Calculated properties

PBEsol ΔSCF on r2SCAN+rVV10 geometries run on amorphous Al₂O₃ with 7.2 OH groups/nm², N atom (bonded to 2 H and C, and to Al of the surface) of intact adsorbed MeNH2, coverage = 0.90/nm2 (remark: not checked against measurements; one small patch, and a learned potential made the glass; the surface is metastable, as it has a lower form) finished: core-level N 1s binding-energy shift (relative to N bonded to 2 H and C in gaseous MeNH2) = 1.02 eV
PBEsol ΔSCF on r2SCAN+rVV10 geometries run on α-cristobalite SiO₂(101) slab with single (Q3) silanols at a coverage of 4.9 nm⁻², N atom (in C12H33N4Ti; bonded to 2 C and Ti; N-C 1.45 to 1.46 Å, N-Ti 1.90 Å; one of 2 alike) of reacted Ti(NEtMe)4 (turned into C12H33N4Ti (with H from the slab, on O)), coverage = 0.61/nm2 (remark: not checked against measurements; other products may be lower) finished: core-level N 1s binding-energy shift (relative to N bonded to 2 C and Ti in gaseous Ti(NEtMe)4) = 0.29 eV
HSE06 ΔSCF on r2SCAN geometries run on wurtzite GaN (space group P63mc), Zr on Ga's site, charge +1, atom: N with 3 Ga at 1.97 Å and 1 Zr at 2.06 Å, 2.1 Å from the defect (remark: such values missed their lab check) finished: core-level N 1s binding-energy shift (relative to the perfect crystal) = 0.41 eV
PBEsol ΔSCF on r2SCAN geometries run on 2H-aluminium nitride, B–vacancy defect pair (BAl–VAl), charge -3, atom: N with 3 Al at 1.78 to 1.79 Å, 2.1 Å from the defect (remark: such values missed their lab check) finished: core-level N 1s binding-energy shift (relative to the perfect crystal) = -2.96 eV
RPBE ΔSCF on r2SCAN+rVV10 geometries run on pristine ruthenium (0001) substrate, N atom (in C6H18N3Si; bonded to 2 C and Si) of reacted SiH(NMe2)3 (split into C6H18N3Si (on Ru) and H (on Ru)), coverage = 0.99/nm2 (remark: not checked against measurements; other products may be lower; the hole is probably overscreened in this small cell) finished: core-level N 1s binding-energy shift (relative to N bonded to 2 C and Si in gaseous SiH(NMe2)3, after adding the adsorbate-free surface's work function) = -0.39 eV
r2SCAN ΔSCF on r2SCAN+rVV10 geometries run on pristine tungsten (110) substrate, N atom (in C2H6N; bonded to 2 C, and to 2 W of the surface; one of 2 alike) of reacted Sn(NMe2)4 (split into C4H12N2Sn (on W) and 2 × C2H6N (on W)), coverage = 0.88/nm2 (remark: not checked against measurements; other products may be lower) finished: core-level N 1s binding-energy shift (relative to N bonded to 2 C and Sn in gaseous Sn(NMe2)4, after adding the adsorbate-free surface's work function) = 0.08 eV, initial-state part of the N 1s shift (relative to N bonded to 2 C and Sn in gaseous Sn(NMe2)4, after adding the adsorbate-free surface's work function) = 2.38 eV, final-state (screening) part of the N 1s shift (relative to N bonded to 2 C and Sn in gaseous Sn(NMe2)4, after adding the adsorbate-free surface's work function) = -2.30 eV
r2SCAN ΔSCF run on monoclinic hafnium(IV) oxide (space group P2₁/c), N–vacancy defect pair (NO–VO), charge -1, on the O site with 4 Hf at 2.14 to 2.25 Å, atom: N with 4 Hf at 2.08 to 2.19 Å and 2 O at 2.56 to 2.68 Å, part of the defect (remark: such values missed their lab check) finished: core-level N 1s binding-energy shift (relative to N on O's site at charge -1) = 0.06 eV, initial-state part of the N 1s shift (relative to N on O's site at charge -1) = 0.14 eV, final-state (screening) part of the N 1s shift (relative to N on O's site at charge -1) = -0.08 eV
PBEsol ΔSCF on r2SCAN+rVV10 geometries run on bare Ir(111), N atom (bonded to 2 C and Zr, and to Ir of the surface; one of 2 alike) of intact adsorbed Zr(NMe2)4, coverage 0.98 per nm² (remark: not checked against measurements) finished: core-level N 1s binding-energy shift (relative to N bonded to 2 C and Zr in gaseous Zr(NMe2)4, after adding the adsorbate-free surface's work function) = 0.78 eV
HSE06 ΔSCF on r2SCAN geometries run on β-trisilicon tetranitride (space group P6₃/m), substitutional S on the N site (SN), charge +1, on the N site with 3 Si at 1.73 Å, atom: N with 3 Si at 1.69 to 1.74 Å, 2.9 Å from the defect (remark: such values missed their lab check) finished: core-level N 1s binding-energy shift (relative to the same site in the perfect crystal) = 0.66 eV, core-level N 1s binding-energy shift (relative to the mean over N's sites in the perfect crystal) = 0.76 eV
HSE06 ΔSCF on r2SCAN+rVV10 geometries run on Si(100)-(2×1), with one F on each dimer atom, N atom (in N2, which has no bond to the surface; bonded to N; one of 2 alike) of reacted N2O (split into N2 (with no bond to the surface) and O (on Si)), coverage 0.85 per nm² (remark: not checked against measurements; other products may be lower; less sure, as electrons probably drifted into a level that the hole pulls down) finished: core-level N 1s binding-energy shift (relative to N bonded to N in gaseous N2O) = -0.41 eV
RPBE ΔSCF on r2SCAN+rVV10 geometries run on clean Si-Co-Si trilayer-terminated CoSi₂(111), N atom (bonded to 2 C and Ti, and to Si of the surface; one of 3 alike) of intact adsorbed Ti(NMe2)4, coverage = 0.91/nm2 (remark: not checked against measurements) finished: core-level N 1s binding-energy shift (relative to N bonded to 2 C and Ti in gaseous Ti(NMe2)4, after adding the adsorbate-free surface's work function) = 1.20 eV
HSE06 ΔSCF run on Si3N4 on Si(001), N atom (bonded to 3 Si at 1.75 to 1.79 Å; 2.9 Å from the defect's centre; 2.9 Å into the amorphous Si3N4 from the interface) at interstitial H (charge +1; 1.5 Å into the amorphous Si3N4 from the interface) in a stack (remark: atoms' shifts narrowly missed their lab check; one small model of the interface) finished: core-level N 1s binding-energy shift (relative to the mean line inside the amorphous Si3N4 without the defect) = 0.85 eV
PBEsol ΔSCF on HSE06 geometries run on SiO₂ with an underlying Si₃N₄ layer, N atom (bonded to 3 Si at 1.67 to 1.78 Å; 2.8 Å from the defect's centre; 6.5 Å into the amorphous Si3N4 from the interface) at an N vacancy (charge +1; 4.6 Å into the amorphous Si3N4 from the interface) in a stack (remark: atoms' shifts narrowly missed their lab check; one small model of the interface) finished: core-level N 1s binding-energy shift (relative to the same atom without the defect) = 0.14 eV, initial-state part of the N 1s shift (relative to the same atom without the defect) = 0.21 eV, final-state (screening) part of the N 1s shift (relative to the same atom without the defect) = -0.07 eV
HSE06 ΔSCF on r2SCAN+rVV10 geometries run on bare non-crystalline InGaZnO₄, N atom (bonded to 2 C and Hf, and to Ga of the surface) of intact adsorbed Hf(NMe2)4, coverage = 0.86/nm2 (remark: not checked against measurements; one small patch, and a learned potential made the glass; partly dissociated, with a bond stretched by over 18%) finished: core-level N 1s binding-energy shift (relative to N bonded to 2 C and Hf in gaseous Hf(NMe2)4) = 1.19 eV
PBEsol ΔSCF on HSE06 geometries run on Si₄O₅N₂ on (001) silicon, N atom (bonded to 3 Si at 1.70 to 1.73 Å; 6.1 Å from the defect's centre; 1.9 Å into the amorphous Si4O5N2 from the interface) at a Si vacancy (charge -1; spin moment 1 μB; 1.8 Å into the Si from the interface) in a stack (remark: atoms' shifts narrowly missed their lab check; one small model of the interface; the mean of any spin-split line) finished: core-level N 1s binding-energy shift (relative to the mean line inside the amorphous Si4O5N2 without the defect) = -0.94 eV
r2SCAN ΔSCF on r2SCAN+rVV10 geometries run on bare TiN(100) surface, N atom (bonded to 2 C and Si) of intact adsorbed SiH(NMe2)3, coverage = 0.86/nm2 (remark: not checked against measurements; the hole is probably overscreened in this small cell) finished: core-level N 1s binding-energy shift (relative to N bonded to 2 C and Si in gaseous SiH(NMe2)3, after adding the adsorbate-free surface's work function) = -1.58 eV, final-state (screening) part of the N 1s shift (relative to N bonded to 2 C and Si in gaseous SiH(NMe2)3, after adding the adsorbate-free surface's work function) = -1.72 eV
RPBE ΔSCF on r2SCAN+rVV10 geometries run on Mo(110), with half a layer of O in threefold hollows (2×1), N atom (bonded to 2 N, and to 2 Mo of the surface) of intact adsorbed benzotriazole, coverage 0.89 per nm² (remark: not checked against measurements) finished: core-level N 1s binding-energy shift (relative to N bonded to 2 N in gaseous benzotriazole, after adding the adsorbate-free surface's work function) = -1.09 eV
r2SCAN ΔSCF on r2SCAN+rVV10 geometries run on bare MgO(100) surface, N atom (bonded to 2 C and Ti, and to Mg of the surface; N-C 1.46 Å, N-Ti 2.05 Å, N-surface Mg 2.32 Å; one of 2 alike) of intact adsorbed Ti(NMe2)4, coverage = 0.71/nm2 (remark: not checked against measurements) finished: core-level N 1s binding-energy shift (relative to N bonded to 2 C and Ti in gaseous Ti(NMe2)4) = -0.47 eV, initial-state part of the N 1s shift (relative to N bonded to 2 C and Ti in gaseous Ti(NMe2)4) = 0.31 eV, final-state (screening) part of the N 1s shift (relative to N bonded to 2 C and Ti in gaseous Ti(NMe2)4) = -0.78 eV
r2SCAN ΔSCF on HSE06 geometries run on Si₃N₄/Al₀.₂₅Ga₀.₇₅N system (polar Al₀.₂₅Ga₀.₇₅N orientations), N atom (bonded to 3 Si at 1.68 to 1.82 Å; 2.8 Å from the defect's centre; 5.1 Å into the amorphous Si3N4 from the interface at the metal face (0001) of Al0.25Ga0.75N) at an N dangling bond (backed by two Si) (charge -1; 3.2 Å into the amorphous Si3N4 from the interface at the metal face (0001) of Al0.25Ga0.75N) in a stack (remark: atoms' shifts narrowly missed their lab check; one small model of the interface; the defect has rebonded away from its first site) finished: core-level N 1s binding-energy shift (relative to the same atom without the defect) = -0.30 eV
r2SCAN ΔSCF run on 4H-carborundum, N–N defect pair (Nᵢ–Nᵢ), 4H polytype, charge 0, on the C site with 4 Si at 1.89 Å, atom: N with 1 C at 1.43 Å and 2 Si at 1.65 to 1.70 Å, part of the defect (remark: such values missed their lab check) finished: core-level N 1s binding-energy shift (relative to N on C's site at charge +1) = -2.23 eV, initial-state part of the N 1s shift (relative to N on C's site at charge +1) = -2.66 eV, final-state (screening) part of the N 1s shift (relative to N on C's site at charge +1) = 0.43 eV
PBEsol ΔSCF on r2SCAN+rVV10 geometries run on pristine platinum (111) substrate, N atom (in C2H6N; bonded to 2 C, and to 2 Pt of the surface) of the adsorbed product of the step SiMe3(NMe2) → SiMe3* + NMe2*, coverage = 0.94/nm2 (remark: not checked against measurements; the program warned about the relaxation's electronic state; the product may have lower forms) finished: core-level N 1s binding-energy shift (relative to N bonded to 2 C and Si in gaseous SiMe3(NMe2), after adding the adsorbate-free surface's work function) = 0.70 eV
r2SCAN ΔSCF on r2SCAN+rVV10 geometries run on pristine copper (111) substrate, N atom (in N2; bonded to N) of reacted N2O (split into N2 (on Cu) and O (on Cu)), coverage = 1.14/nm2 (remark: not checked against measurements; other products may be lower) finished: core-level N 1s binding-energy shift (relative to N bonded to N in gaseous N2O, after adding the adsorbate-free surface's work function) = -3.86 eV, initial-state part of the N 1s shift (relative to N bonded to N in gaseous N2O, after adding the adsorbate-free surface's work function) = 0.94 eV, final-state (screening) part of the N 1s shift (relative to N bonded to N in gaseous N2O, after adding the adsorbate-free surface's work function) = -4.80 eV